Computed values

InGa2AlO6 in R3, +1.12% shear, axes [0001] and [11-20] | MACE-MPA-0 (machine-learned potential) | energy relative to the unstrained cell: 0.295 meV/atom | shear stress: 0.811 GPa
GeBiSbTe4, atomically thin sheet, biaxial in-plane strain ε = -2% | PET-OMAD-S (machine-learned potential) | energy relative to the unstrained cell: 4.617 meV/atom | mean in-plane stress, positive in tension: -1.676 N/m
SiO2 in I41/amd, -2.4% uniaxial strain along [100], other dimensions held | non-SCC DFTB (tight binding) | energy relative to the unstrained cell: 11.01 meV/atom | uniaxial stress, positive in tension: -19.28 GPa
Hf3Zr2N5 in C2/m, uniaxial strain ∥ [001]: -2.4%, transverse dimensions constant | GGA-PBEsol (remark: doubtful: it includes the strain energy of another functional's geometry) | energy relative to the unstrained cell: 0.244 meV/atom
cubic perovskite CsCaCl3, biaxially strained by +1.5% in the (110) plane | r²SCAN+rVV10 | energy relative to the unstrained cell: 2.316 meV/atom | mean in-plane stress, positive in tension: 0.782 GPa
WMoSi4 in Cmme, biaxially strained by +2% in the (010) plane | CHGNet 0.3.0 (machine-learned potential) | energy relative to the unstrained cell: 6.260 meV/atom | mean in-plane stress, positive in tension: 3.715 GPa
KCrS2 in R-3m, -3.6% biaxial strain in the (0001) plane | SevenNet-0 (machine-learned potential) | energy relative to the unstrained cell: 19.04 meV/atom | mean in-plane stress, positive in tension: -4.236 GPa
Ge3SiO8 in P2, -0.5% biaxial strain in the (001) plane | r²SCAN | energy relative to the unstrained cell: 0.859 meV/atom | mean in-plane stress, positive in tension: -2.640 GPa
Zn2SSe in P3m1, -1% biaxial strain in the (0001) plane | DFT-LDA | energy relative to the unstrained cell: 1.863 meV/atom | mean in-plane stress, positive in tension: -1.478 GPa
InGa2AlP4 in Pm, biaxially strained by +1% in the (010) plane | GGA-PBEsol | energy relative to the unstrained cell: 2.221 meV/atom | mean in-plane stress, positive in tension: 1.610 GPa
YScN2 in P4/mmm, +3.6% shear, axes [001] and [110] | MACE-MPA-0 (machine-learned potential) | energy relative to the unstrained cell: 7.993 meV/atom | shear stress: 5.339 GPa
B2 KI, biaxially strained by +1.6% in the (110) plane | PET-OMAD-S+D3(BJ) (machine-learned potential) | energy relative to the unstrained cell: 1.712 meV/atom | mean in-plane stress, positive in tension: 0.470 GPa
NaSbSeTe, atomically thin sheet, uniaxially strained by -1.2% along a shortest lattice vector | rev-vdW-DF2 | energy relative to the unstrained cell: 0.781 meV/atom | uniaxial stress, positive in tension: -0.801 N/m
Fe7Ni in P-6m2, -3% uniaxial deformation along [0001] | EAM (force field) | energy relative to the unstrained cell: 3.332 meV/atom | uniaxial stress, positive in tension: -3.555 GPa
vacancy-ordered double perovskite Cs2SnI6, under biaxial strain of -3% in the (001) plane, other dimensions fixed | r²SCAN | energy relative to the unstrained cell: 7.155 meV/atom | mean in-plane stress, positive in tension: -0.884 GPa
MoSTe in R3m, under biaxial strain of +3.6% in the (0001) plane, other dimensions fixed | PBE+D3(BJ) | energy relative to the unstrained cell: 32.81 meV/atom | mean in-plane stress, positive in tension: 6.900 GPa
Fe2CoNi in Pmmm, -2% biaxial strain in the (001) plane | EAM (force field) | energy relative to the unstrained cell: 8.219 meV/atom | mean in-plane stress, positive in tension: -5.957 GPa
WMo3S8 in Pmm2, +3.6% shear, axes [100] and [010] | PBE+D3(BJ) | energy relative to the unstrained cell: 1.400 meV/atom | shear stress: 0.686 GPa
Mg14CuCoO16 in P4/mmm, biaxially strained by -3% in the (001) plane | PET-OMat-S (machine-learned potential) | energy relative to the unstrained cell: 16.32 meV/atom | mean in-plane stress, positive in tension: -9.575 GPa
CaB6 in Pm-3m, under biaxial strain of +2.4% in the (110) plane, other dimensions fixed | r²SCAN+rVV10 | energy relative to the unstrained cell: 12.77 meV/atom | mean in-plane stress, positive in tension: 7.989 GPa
sphalerite ZnTe, biaxially strained by +0.75% in the (001) plane | MACE-MPA-0 (machine-learned potential) | energy relative to the unstrained cell: 0.569 meV/atom | mean in-plane stress, positive in tension: 0.404 GPa
β′-AgZn, -1% uniaxial deformation along [111] | PET-OMat-S (machine-learned potential) | energy relative to the unstrained cell: 0.697 meV/atom | uniaxial stress, positive in tension: -1.411 GPa
InAlSb2 in P3m1, biaxially strained by -1.5% in the (0001) plane | PET-OMAD-S (machine-learned potential) | energy relative to the unstrained cell: 4.191 meV/atom | mean in-plane stress, positive in tension: -1.434 GPa
Y6ScInN8 in R-3m, -1% biaxial strain in the (10-10) plane | PET-OMat-S (machine-learned potential) | energy relative to the unstrained cell: 3.097 meV/atom | mean in-plane stress, positive in tension: -3.559 GPa